## tetragonal TiLi₅NAs₂ (space group P4/mmm, #123)
PBEsol results
length of lattice vector a: 5.501 Å
unit-cell parameter c: 3.982 Å
mass density: 3.396 g cm⁻³
nearest-neighbor distance averaged over all atoms: 2.192 Å

## cristobalite-type BAsO₄, (110) plane strained biaxially by +2%
HSE06@PBE results
computed minimum vertical band gap: 6.888 eV

## marcasite-type OsP₂ (space group Pnnm, #58), -0.8% uniaxial deformation along [010]
PBE results
remark: doubtful
direction-averaged optical dielectric constant: 18.23
orientationally averaged refractive index in the long-wavelength limit: 4.269

## ordered AlSe₀.₅S₀.₅, atomically thin sheet
PBE+D3(BJ) results
remark: doubtful
CBM effective mass: 0.53 m_e

## GeSb₂Se₂Te₂, atomically thin sheet
PBE results
remark: doubtful
EA: 5.04 eV

## monoclinic GaIn₃Te₂Se₂ (space group C2, #5)
r²SCAN results
distance from indium to the closest atom in its first coordination shell: 2.619 Å
distance from In to its farthest first-shell neighbor: 4.552 Å

## trigonal Sn₄MoS₁₀ (space group P3̄m1, #164), at 4 GPa
rVV10 results
length of lattice vector a: 3.611 Å
unit-cell parameter c: 27.51 Å
mass density: 4.764 g cm⁻³
nearest-neighbor distance averaged over all atoms: 2.560 Å
distance from tin to the closest atom in its first coordination shell: 2.576 Å
distance from Sn to its farthest first-shell neighbor: 2.576 Å

## rhombohedral MgGeN₂ (space group R3m, #160)
PBEsol results
remark: doubtful: the gap is so narrow that the bands may be inverted
direction-averaged hole mass m_h (harmonic mean): 0.287 m_e

## LiNbO3-type SnMnO₃
r²SCAN results
remark: doubtful: it includes the strain energy of another functional's geometry
E_f: -1.91 eV/atom

## trigonal ordered MgS₀.₅Te₀.₅ (space group P3m1, #156), biaxially strained by +2.4% in the (112̄0) plane, cell otherwise fixed
PET-OMAD-S (machine-learned potential) results
lowest zone-center optical phonon frequency (negative if imaginary): 57.79 cm^-1

## orthorhombic Zr₂SnSr₃O₉ (space group Cmmm, #65), at 12 GPa
MACE-MPA-0 (machine-learned potential) results
atomic volume: 13.5 Å3/atom

## wolframite-type ScTaO4 (space group P2/c), +3% uniaxial strain along [001], other dimensions held
SevenNet-l3i5 (machine-learned potential) results
ΔE vs. the undeformed cell: 9.523 meV/atom
longitudinal stress in uniaxial tension (+) or compression (−): 8.401 GPa

## tetragonal ordered Sn₀.₁₂₅Si₀.₃₇₅Ge₀.₅ (space group P4̄m2, #115), +0.8% uniaxial deformation along [001]
r²SCAN results
atomic volume: 23.1 Å3/atom

## tetragonal Pt₃Co₂Fe₅ (space group P4/mmm, #123)
PBE results
total magnetic moment per atom: 1.89 μB per atom

## orthorhombic Ni₂CoCu₃P₃ (space group Amm2, #38), (010) plane strained biaxially by -1.5%
PET-MAD-S 1.6 (machine-learned potential) results
ΔE vs. the undeformed cell: 3.552 meV/atom
mean in-plane stress σ_∥ (positive = tensile): -3.402 GPa

## tetragonal FeMnAs (space group P4/nmm, #129), biaxially strained by +1.5% in the (001) plane, cell otherwise fixed
PBEsol results
computed VBM–CBM gap: 0.00 eV